DFT results

Within optB86b-vdW, cobalt aluminum germanide (Co4Al3Ge) (P4/mmm) is found to have an average DOS within approximately ±0.2 eV of the Fermi level of 0.533 states/eV per atom, a spin polarization near E_F of 31.23 % and a maximum spin magnetic moment on a single atom of 0.530 Bohr magnetons.

Within DFT (LDA), palladium boride (PdB) (Cmcm) is found to have an average DOS within approximately ±0.2 eV of the Fermi level of 0.322 states/eV per atom and an average v_F of 5.724 10⁵ m/s.

YTaGa (P4/nmm) was studied in WC, where its average DOS within approximately ±0.2 eV of the Fermi level equals 0.695 states/eV per atom.

Within DFT-r2SCAN, the Co-Pd-Ag-In compound CoPdAg2In (P3m1) ((0001) in-plane biaxial strain of +2.4%) is found to have an average DOS within approximately ±0.2 eV of the Fermi level of 0.487 states/eV per atom, a spin polarization near E_F of -27.00 %, a maximum spin magnetic moment on a single atom of 2.112 Bohr magnetons, a ΔE vs. the undeformed cell of 10.13 meV atom⁻¹ and a ⟨σ_∥⟩ (tension positive) of 3.607 GPa.

Within DFT-PBEsol, the Ti-V-W compound TiV4W (F-43m) is found to have an average DOS within approximately ±0.2 eV of the Fermi level of 1.533 states/eV per atom, a VRH shear modulus G of 43.87 GPa, a Hill-averaged Young's modulus of 122.9 GPa, a C11 of 280.9 GPa, a C12 of 169.2 GPa and a C44 of 37.30 GPa.

Within r2SCAN+D3(BJ)-ATM+SOC, 3R-NbS2 (R3m) is found to have an average DOS within approximately ±0.2 eV of the Fermi level of 0.920 states/eV per atom and an average v_F of 2.168 10⁵ m/s.

the Ba-Pt-Pd compound Ba4PtPd (C2/m) was studied in DFT-PBEsol, where its average DOS within approximately ±0.2 eV of the Fermi level equals 0.458 states/eV per atom.

ZrAgPdAl (I-4m2) (on the lattice of ZrRhPdAl) was studied in r2SCAN+SOC, where its average DOS within approximately ±0.2 eV of the Fermi level equals 0.411 states/eV per atom and its average v_F equals 3.672 10⁵ m/s.

the Ta-Mo compound TaMo5 (P4/mmm) was studied in MS-PBEl, where its average DOS within approximately ±0.2 eV of the Fermi level equals 0.533 states/eV per atom.

Within DFT (LDA), yttrium gallium telluride (Y2GaTe) (R-3m) (at the lattice parameters of La2GaTe) is found to have an average DOS within approximately ±0.2 eV of the Fermi level of 0.559 states/eV per atom and an average v_F of 4.086 10⁵ m/s.

Within AM05, the La-Rh-Al compound La2Rh3Al (R-3m) is found to have an average DOS within approximately ±0.2 eV of the Fermi level of 0.393 states/eV per atom.

the La-Fe-Sn compound La2FeSn (R3m) was studied in PBEsol+SOC (remark: not the ground state), where its average DOS within approximately ±0.2 eV of the Fermi level equals 1.625 states/eV per atom, its maximum spin magnetic moment on a single atom equals 2.158 Bohr magnetons and its maximum absolute m_orb over all atomic sites equals 0.136 Bohr magnetons.